- In2LaNaI6 (space group No. 146): r2SCAN lattice constant a 8.544 Å, lattice constant c 21.60 Å, density 4.207 g/cm³, mean distance to the nearest neighbour 3.235 Å
- Al2Zn2S2Se3 (space group No. 164): HSEsol computed smallest direct gap 1.641 eV
- Ca3Nb2O8 (space group C2/m): PBEsol static dielectric constant 9.3; vs expt.: Ca3Nb2O8 (phase not stated): static permittivity = 41 (ceramic, at 8.6 GHz)
- CaRbSbI6 (space group No. 149): r2SCAN (remark: doubtful) hole mass (harmonic mean over directions) 7.599 m_e
- Pt2TiSe6 (space group No. 164), under 6 GPa: r2SCAN+D3(BJ) volume 19.3 Å³ per atom
- Al4V3 (space group No. 71): HSE06 (remark: without LO-TO splitting) highest zone-center phonon 423 cm⁻¹
- TbSH (space group No. 129): PBEsol density 7.183 g/cm³, mean distance to the nearest neighbour 2.459 Å, lattice constant a 3.735 Å, lattice constant c 6.363 Å, mean distance from the H site to its 8 nearest neighbours 2.475 Å
- MgHf2N (space group No. 63): PBEsol density of states within about 0.2 eV of the Fermi level 0.513 states/eV per atom, shear modulus (Hill average) 68.14 GPa, Young's modulus (Hill average) 170.5 GPa, Poisson's ratio (Hill average) 0.251, longitudinal speed of sound in a polycrystal 4.540 km/s, transverse speed of sound in a polycrystal 2.617 km/s